First-principles data

Formula, Space group, Case, lab value, Method, Remark, Result
orthorhombic CGeSi4, Imm2, "(0 1 0) surface, 7.2 Å thin film", -, PBEsol, -, γ_surf 1.16 J/m²
tetragonal barium dioxide, -, "(0 0 1) surface, 13.5 Å thin film", -, LAK, -, ionization energy 4.70 eV
cubic MgSr, Pm-3m, "(1 1 0) surface, 8.9 Å thin film", -, LDA, -, density of states within about 0.2 eV of the Fermi energy 1.199 states/eV per atom
tetragonal ordered Ga0.75Al0.25P, P-4m2, "C-for-P substitution (next to 4 Ga), 1 of 16 replaced", -, PBE, -, energy of substitution 2.85 eV
GaInAsSb, P3m1, "(11-20) surface, 6.6 Å film", -, HSE06, -, electron affinity χ 4.11 eV
monoclinic NbTaAl2O8, P2, -, -, MACE-MPA-0 (machine-learned potential), -, bulk modulus B 193 GPa
WZ aluminium arsenide, -, "(10-10) surface, 13.9 Å thin film", AlAs (F-43m): electron affinity = 3.5 eV (300 K), PBEsol, -, electron affinity χ 3.96 eV
Sn2ZrGeSi4O16, Fmmm, -, -, PBEsol, doubtful: the cell and its end members may not have kept one structure, excess enthalpy over a mechanical mixture of Pmmm SnGeSi2O8 and Pmmm SnZrSi2O8 12.08 meV atom⁻¹
BaCoFeAs2, I-4m2, -, -, PBEsol, -, lattice parameter a 3.860 Å; c 12.71 Å; ρ_calc 7.049 g/cm^3; avg. NN distance r_NN 2.504 Å; shortest nearest-neighbor distance 2.294 Å
TaWS4, P-3m1, "neutral S vacancy (site 1 of 4), 36-atom cell", -, PBE+D3(BJ), -, average displacement of first-nearest-neighbor atoms away from the defect site 0.167 Å; maximum change in position of a host atom 0.373 Å
Hf2ZrCN2, P3m1, -, -, PBEsol, -, density of states within about 0.4 eV of the Fermi energy 0.280 states/eV per atom
rhombohedral Pd2Pt3, R-3m, "(10-11) surface, 9.5 Å thin film", -, PBE, "doubtful: the average over energy may be far from the value at the Fermi level itself, and can even change the other way", density of states within about 0.2 eV of the Fermi energy 1.868 states/eV per atom
trigonal ordered WSe1.5Te0.5, P3m1, "Mo-for-W substitution (next to 6 Se), 1 of 8 replaced", -, rev-vdW-DF2, -, energy of substitution -0.42 eV
delta-hafnium(III) nitride, -, "(0 0 1) surface, 6.7 Å thin film", -, PBEsol, -, γ_surf 1.68 J/m²
MnSiSb2, P3m1, "(11-20) surface, 5.9 Å film", -, LDA, -, work function φ 4.69 eV
orthorhombic BiSbSe3, Pnma, "(1 0 0) surface, 5.8 Å thin film", -, PW91, -, ionization energy 5.45 eV